First-principles data

1. rock salt PbTe (space group Fm-3m, #225): DFT-PBEsol energy of formation -0.4 eV per atom [experiment: formation enthalpy -68.6 kJ/mol (cubic, 298 K)]
2. VPd2 (space group Immm), (100) surface, 12.1 Å film: hybrid DFT (HSE06) work function 4.2 eV
3. ordered GaP0.5Sb0.5 (space group Pmn2_1, #31): DFT (r2SCAN) volume 24 Å³ per atom
4. CuSc4YS8 (space group R3m, #160): DFT (r2SCAN) lattice constant a 7.513 Å, lattice constant c 18.76 Å
5. Ag3CuGe2S6 (space group P1, #1): PBEsol+D3(BJ) (remark: doubtful: it includes the strain energy of another functional's geometry) energy of mixing from Cu2GeS3 and Ag2GeS3 in the Cc structure 3.612 meV/atom
6. Y2TiIrSi2 (space group P-4m2): DFT (r2SCAN) density of states within about 0.4 eV of the Fermi level 0.557 states/eV per atom, spin polarisation near the Fermi level 13.29 %, largest spin moment on one atom 0.365 μB
7. IrCo4 (space group I4/mmm): DFT-PBEsol volume 11 Å³ per atom
8. PdAu8 (space group I4/mmm), (110) surface, 12.2 Å film: DFT (r2SCAN) mean distance to the nearest neighbour 2.854 Å, distance between the film's outermost nuclei 10.14 Å, shortest distance between two atoms 2.844 Å